Computed values

According to HSE06, Ir3NiSi2 in Fmmm (remark: doubtful: it includes the strain energy of another functional's geometry) has a formation enthalpy of -0.6 eV/atom.